formula  case  theory  remark  vertical distance between the adjacent surface atomic planes of layers 7 and 8, counted from the bottom [Å]
an 8-layer stack of WS2 in AbA BcB CaC AbA BcB CaC AbA BcB stacking  sites lettered from the bottom, anions in capitals  LDA  not checked against measurements  2.938